Computed values

formula; case; theory; remark; In 1s BE shift (initial state only) vs. mean In BE of the defect-free film [eV]; In 1s binding energy shift in the initial-state approximation, relative to the same atom without the defect [eV]
amorphous indium gallium oxide with an atomic In:Ga ratio of 3:1; "In atom (bonded to 6 O and 1 H; to 6 O without the defect; 2.07 Å from the defect) at an O vacancy holding two H (charge +2; as one H on metal and a hydroxyl; the missing O was bonded to 3 In and 1 Ga; nearest metals In at 2.1 Å, Ga at 2.2 Å, In at 2.2 Å, In at 2.5 Å and In at 3.4 Å)"; DFT-r2SCAN; "not checked against measurements; a learned potential made the glass; without the cell's charged background, about 0.2 eV higher per unit of positive charge; with the core hole its sign may differ"; 0.66; 0.70
amorphous In-Ga-Zn oxide (In:Ga:Zn = 10:1:1); "In atom (bonded to 5 O; 3.98 Å from the defect) at interstitial H (charge -1; as H on metal; nearest metals Zn at 1.9 Å, Ga at 2.0 Å, In at 2.1 Å, In at 3.1 Å and In at 3.1 Å)"; DFT-r2SCAN; "not checked against measurements; a learned potential made the glass; usually not the lowest form at this charge; without the cell's charged background, about 0.2 eV higher per unit of positive charge; with the core hole its sign may differ"; -0.14; -0.10
amorphous indium zinc oxide with an atomic In:Zn ratio of 2:1; "In atom (bonded to 5 O; 2.54 Å from the defect) at interstitial H (charge +1; as a hydroxyl; nearest metals In at 2.5 Å, In at 2.6 Å, Zn at 2.7 Å, In at 2.8 Å and Zn at 2.9 Å)"; DFT-r2SCAN; "not checked against measurements; a learned potential made the glass; without the cell's charged background, about 0.2 eV higher per unit of positive charge; with the core hole its sign may differ"; 0.15; -0.05
amorphous mixed oxide of indium, gallium and zinc in the atomic proportions 3:2:1; "In atom (bonded to 5 O; to 6 O without the defect; 2.58 Å from the defect) at an O vacancy (charge +2; the missing O was bonded to 2 In, 1 Ga and 1 Zn; nearest metals In at 2.5 Å, Zn at 2.5 Å, In at 2.6 Å, Ga at 3.1 Å and Ga at 3.1 Å)"; DFT-r2SCAN; "not checked against measurements; a learned potential made the glass; without the cell's charged background, about 0.2 eV higher per unit of positive charge; with the core hole its sign may differ"; -0.33; -0.11
amorphous indium gallium oxide with an atomic In:Ga ratio of 1:1; "In atom (bonded to 6 O; 3.64 Å from the defect) at an O vacancy (charge 0; the missing O was bonded to 2 In and 1 Ga; nearest metals Ga at 1.6 Å, In at 2.0 Å, In at 2.3 Å, In at 3.6 Å and In at 3.7 Å)"; DFT-r2SCAN; "not checked against measurements; a learned potential made the glass; with the core hole its sign may differ"; 0.25; 0.04
amorphous In-Ga-Zn oxide (In:Ga:Zn = 3:1:1); "In atom (bonded to 5 O; 3.42 Å from the defect) at an O vacancy with one H 2.1 Å away (charge -1; as H on metal; the missing O was bonded to 1 In and 3 Zn; the metals nearest to the vacant site are Zn at 1.6 Å, Zn at 1.9 Å, In at 2.0 Å, Zn at 2.7 Å and Zn at 3.3 Å)"; DFT-r2SCAN; "not checked against measurements; a learned potential made the glass; it may ionize in a larger cell; metals trap two of the electrons, and in HSE06 such forms are almost never as stable as charge +1; without the cell's charged background, about 0.2 eV higher per unit of positive charge; with the core hole its sign may differ"; 0.32; -0.05
amorphous indium zinc oxide with an atomic In:Zn ratio of 5:1; "In atom (bonded to 4 O; 3.24 Å from the defect) at an O vacancy (charge +2; the missing O was bonded to 3 In; nearest metals In at 2.3 Å, In at 2.5 Å, In at 2.8 Å, In at 3.2 Å and In at 3.2 Å)"; DFT-r2SCAN; "not checked against measurements; a learned potential made the glass; without the cell's charged background, about 0.2 eV higher per unit of positive charge; with the core hole its sign may differ"; 0.85; 0.24
amorphous indium gallium oxide with an atomic In:Ga ratio of 2:1; "In atom (bonded to 4 O and 1 H; to 5 O without the defect; 1.84 Å from the defect) at an O vacancy holding one H (charge +1; as H on metal; the missing O was bonded to 2 In and 1 Ga; nearest metals In at 1.9 Å, Ga at 2.0 Å, In at 2.5 Å, In at 3.4 Å and In at 3.4 Å)"; DFT-r2SCAN; "not checked against measurements; a learned potential made the glass; without the cell's charged background, about 0.2 eV higher per unit of positive charge; with the core hole its sign may differ"; 0.56; 0.45